Simulation summary

r2SCAN+U run on V₃MgO₇ (Pnma), neutral vanadium vacancy defect finished: change of the net moment by a vacancy = 3 μB
r2SCAN+rVV10 run on NiLa₂Cl₄ (P2₁/m) finished: net moment = 0.0 μB per atom
r²SCAN run on Ni₃Ca₂ (R3̄m) finished: bulk modulus = 43 GPa
r²SCAN run on FeCo₂N₃ (Imm2), (0 5 1) face finished: surface energy = 1.5 J/m²
r²SCAN run on SnRh₂Ba (P6₃/mmc) finished: energy of formation = -0.5 eV per atom
HSE06 run on Al32SbN31 (P-43m) finished: calculated band gap with spin-orbit coupling = 2.09 eV
HSE06 run on Zn₃RaO₄ (P2/c) finished: calculated band gap = 3.0 eV
r²SCAN run on BeLa₂GeO₆ (Fm3̄m) finished: shear modulus = 102 GPa, Young's modulus = 261 GPa
r²SCAN run on Sc3Ag2Zn2 (Immm) finished: net moment = 0.0 μB per atom
r²SCAN run on Sn₅Ga₃Ir₈Ta₈Li₃ (R3m), (101̄4) face (remark: may be polar) finished: surface energy = 2.3 J/m²
RPBE run on WTi₄Si₅As₅ (P4/n), (0 0 1) face, slab: large finished: adsorption energy of H by RPBE = -0.04 eV, adsorption energy of OH by RPBE = 0.13 eV, adsorption energy of H less that of OH by RPBE = -0.17 eV
r²SCAN run on ZnCu₂O₂ (P3₁21) finished: net moment = 0.0 μB per atom
derived from HSE06, and from the study of a defect (r2SCAN, against HSE06's band edges) run on InAlO3 (P63/mmc), interstitial H finished: formation energy of H⁺ at hydrogen's donor level = 2.28 eV
r²SCAN run on Ta₂TiScC₃N (P4/nmm) finished: bulk modulus = 283 GPa
r2SCAN+U run on BiVO3 (P21/c) finished: net moment = 0.0 μB per atom
r2SCAN+rVV10 run on BaLu2Te4 (R-3m) finished: shear modulus = 16 GPa, Young's modulus = 40 GPa
r²SCAN run on Hf₂ThN₂ (R3̄m) finished: volume = 16 Å³ per atom
r2SCAN+U run on Mn₄Mg₃₅GeO₄₀ (Cm) finished: largest atomic moment = 4.19 μB, magnetisation = 0.00 T, lead of parallel spins over the best other order = -54 meV per magnetic atom
r²SCAN run on OsSbP (Pmn2₁) finished: volume = 18 Å³ per atom
r²SCAN run on BiAgS₂ (Fd3̄m) finished: electronic permittivity by r2SCAN = 14.72
r2SCAN, from the Fermi surface run on Na₄B₃C₂₁ (Amm2) finished: mean plasma frequency = 2.91 eV
r²SCAN run on PdIr₄OsTa₂ (P4/mmm) finished: volume = 15 Å³ per atom
r²SCAN run on Ti₁₀O₁₉ (P1̄) finished: shear modulus = 99 GPa, Young's modulus = 257 GPa
r²SCAN run on ZnNi₁₅La₄₇C (P1), non-spin-polarized finished: density = 6.53 g/cm³, cohesive energy = 4.27 eV/atom, states at Fermi level = 1.078 per eV per atom
r²SCAN run on AlGa₆Zn₂Ni₉ (R3̄), (112̄6) face (remark: on (11−26), nearest to Ni) finished: barrier to splitting gaseous H2 in r2SCAN = 0.09 eV
r²SCAN run on Ir₂Os₂Ti₃Si (Pn3̄m) finished: energy of formation = -0.7 eV per atom
r²SCAN run on ZnIr₂Ni₉ (P3̄m1), (101̄0) face finished: surface energy = 2.3 J/m²
HSE06 run on ZnAgLiSiO₄ (Pc) finished: calculated least direct gap = 3.70 eV, calculated band gap with spin-orbit coupling = 3.08 eV
r2SCAN+U run on Ca3VO4 (R-3m) finished: volume = 13 Å³ per atom
r2SCAN+rVV10 run on Cd₂MgTe₃ (Cmc2₁) finished: net moment = 0.0 μB per atom
r²SCAN run on Ba₂Si₃O₈ (P2₁/c), (1 0 1) face (remark: perhaps lowered by a distortion) finished: surface energy = 1.0 J/m²
r²SCAN run on TiFeCo (Imma) finished: root-mean-square Fermi velocity = 2.70 10⁵ m/s, plasma frequency along a = 3.78 eV, plasma frequency along b = 3.73 eV, plasma frequency along c = 3.54 eV